Calculated properties

With ωB97M-V/SMD//B3LYP-D4, we obtain for the intermediate in the aqueous cleavage of the Ge-Sn bond of GeH2(OH)-SnH3 (a cluster model of GeSn) by F⁻ (3 further explicit waters, etchant at 1 mol/L, direct path with no adduct; at this point: with the bond broken and a new group on the center) a Ge-Sn Wiberg bond order (bond to the leaving group) of 0.10, an intrinsic atomic orbital charge on the central Ge of 1.13 e, an intrinsic atomic orbital charge on the leaving Sn of 0.02 e and a Ge-F Wiberg bond order (new bond) of 0.48.
Calculations on TS2 (aqueous Ge–Sn cleavage by HF2⁻, GeF3-SnH3 cluster model of GeSn) (3 further explicit waters, etchant at 1 mol/L, associative path; at this point: Ge-F forms and H transfer) with ωB97M-V/SMD//B3LYP-D4 yield a Ge-Sn Wiberg bond order (bond to the leaving group) of 0.87, an intrinsic atomic orbital charge on the central Ge of 1.40 e, an intrinsic atomic orbital charge on the leaving Sn of 0.55 e and a Ge-F Wiberg bond order (forming bond) of 0.16.
Calculations on the first intermediate species in the mechanism by which HF2⁻ splits the Ge–Sn linkage of GeH3–SnH3 (a molecular cluster model of GeSn) in water (3 further explicit waters, etchant at 1 mol/L, direct path with no adduct; at this point: with the bond broken and a new group on the center) with ωB97M-V/SMD//B3LYP-D4 yield a Ge-Sn Wiberg bond order (bond to the leaving group) of 0.14, an intrinsic atomic orbital charge on the central Ge of 0.69 e, an intrinsic atomic orbital charge on the leaving Sn of 0.09 e and a Ge-F Wiberg bond order (new bond) of 0.34.
With ωB97M-V/SMD//B3LYP-D4, we obtain for the second transition state (TS2) in the mechanism by which HF cleaves the Ge–Sn bond of GeH2(OH)-SnH3 (a cluster representing GeSn) in water (3 further explicit waters, etchant at 1 mol/L, associative path; at this point: Ge-Sn breaks and H transfer) a Ge-Sn Wiberg bond order (bond to the leaving group) of 0.14, an intrinsic atomic orbital charge on the central Ge of 1.21 e and an intrinsic atomic orbital charge on the leaving Sn of -0.12 e.
With ωB97M-V/SMD//B3LYP-D4, we obtain for TS2 (aqueous Ge–Sn cleavage by OH⁻, GeF3-SnH3 cluster model of GeSn) (3 further explicit waters, etchant at 1 mol/L, associative path; at this point: Ge-O forms and Ge-Sn breaks) a Ge-Sn Wiberg bond order (bond to the leaving group) of 0.09, an intrinsic atomic orbital charge on the central Ge of 1.85 e, an intrinsic atomic orbital charge on the leaving Sn of -0.15 e and a Ge-O Wiberg bond order (forming bond) of 0.52.